First-principles data

- substitutional As on the Si site at the Σ3 (112)[1-10] symmetric tilt grain boundary in CoSi2 (fluorite structure), X_Si substitutional at the GB, distance to GB plane 1.4 Å, one X atom per 1.04 nm²: r2SCAN meta-GGA (remark: not checked against measurements) segregation energy from a substitutional site in bulk CoSi2 (negative if bound) 0.03 eV